Simulation summary

MACE-MPA-0 (machine-learned potential) run on SnCoMnTi (space group F-43m), Mo dopant on a Mn site, site fraction 1/8 finished: substitution energy = 0.92 eV
r2SCAN-L run on cubic NiRbF3 finished: maximum local spin moment = 1.657 μB
DFT-r2SCAN run on MoTiV2O8 (space group Immm), (001) surface, film 9.8 angstroms in thickness finished: vacuum work function = 5.24 eV
DFT-HSE06 run on Ga2In2S5Se (space group C2), (100) surface, film 18.6 angstroms in thickness finished: mean nearest-neighbor separation = 2.318 angstrom, z_max − z_min of the slab's atomic positions = 19.93 angstrom, minimum distance between any two atoms = 2.189 angstrom
MACE-MPA-0 (machine-learned potential) run on Sb2Ga2O4SeS (space group I4mm) finished: volume per atom = 16.5 Å³ per atom
DFT-HSE06 run on CrSr2BaF8 (space group P-1), (110) surface, film 3.5 angstroms in thickness finished: ionization potential (IP) = 6.38 eV
PET-OMat-S (machine-learned potential) run on Nb5Ni (space group Cmmm) finished: frequency of the lowest Γ-point optical mode (negative values denote imaginary frequencies) = 111.0 cm-1
DFT-r2SCAN run on Ni2PdS4 (space group I41/amd), neutral S monovacancy, 28 atoms per supercell, pure elements as reference finished: formation energy E_f = 1.30 eV
SevenNet-0 (machine-learned potential) run on LaAlPb2 (space group P-3m1) finished: elastic tensor component C44 = 7.90 GPa, highest Γ-point phonon frequency of the simulation cell = 215.6 cm-1, VRH Poisson's ratio = 0.414, polycrystalline longitudinal sound velocity = 2.538 km s⁻¹, transverse elastic wave velocity in the polycrystal = 0.973 km s⁻¹, Debye characteristic temperature from elastic data = 105.3 K
DFT-PBEsol run on EuNiSi2 (space group Cmcm) (remark: not the ground state) finished: lattice constant a = 4.084 angstrom, lattice parameter b = 16.30 angstrom, c lattice constant = 3.992 angstrom, D_calc = 6.668 g cm⁻³, mean nearest-neighbor separation = 2.470 angstrom, minimum distance between any two atoms = 2.266 angstrom
DD-r2SCANH run on AlGa2InSe4 (space group P3m1), Pb dopant on an Al site (next to 1 In and 3 Se), site fraction 1/6 (remark: doubtful) finished: calculated largest eigenvalue gap in the neighborhood of the Fermi level = 0.628 eV
SevenNet-l3i5 (machine-learned potential) run on Ag4CaP2 (space group Cmmm), neutral Ag monovacancy (12-fold site), 35 atoms per supercell, pure elements as reference finished: formation energy E_f = 0.16 eV